{"formula": "dissociative electron attachment to gas-phase MoSCl3 yielding MoCl3⁻ + S", "xc": "ωB97M-V//ωB97X-D3(BJ)", "remark": "not checked against measurements; unsure, as CCSD(T) disagrees", "thermochemical onset at 0 K [eV]": 1.24}
{"formula": "O_i in a-In-Ga-O (In:Ga = 1:5)", "case": "at a site where it rests at charge 0 as a peroxide ion, with O bonded to Ga at 1.91 Å, Ga at 2.04 Å, and O bonded to Ga at 2.08 Å, Ga at 2.21 Å", "xc": "DFT-HSE06", "remark": "a learned potential made the glass; not checked against measurements, and a related check on crystals missed; one site in one model; includes a lasting rearrangement of the glass", "(2−/0) transition level above the valence band [eV]": 2.00}
{"formula": "α-quartz SiO2", "sg": "P3221", "case": "Au on Si's site, net spin 0 μB at charge -1 and 1 μB at charge -2", "xc": "HISS", "remark": "this method missed its lab check", "(2−/1−) double acceptor level above the valence band [eV]": 6.77, "(2−/1−) double acceptor level below the conduction band [eV]": 2.20}
{"formula": "reaction of SiF4 with HI to form SiF3I and HF in the gas phase", "xc": "transition-state theory with Eckart tunneling on CCSD(T)//ωB97X-D3(BJ)", "remark": "the same calculation in ωB97M-V missed its lab check on rates; its basis overbinds saddles with such heavy atoms, so the barrier is probably too low", "log10 k at 100 °C (high-pressure limit, k in cm³ molecule⁻¹ s⁻¹)": -39.6, "log10 k at 200 °C (high-pressure limit, k in cm³ molecule⁻¹ s⁻¹)": -33.8, "log10 k at 300 °C (high-pressure limit, k in cm³ molecule⁻¹ s⁻¹)": -30.0, "log10 k at 400 °C (high-pressure limit, k in cm³ molecule⁻¹ s⁻¹)": -27.3}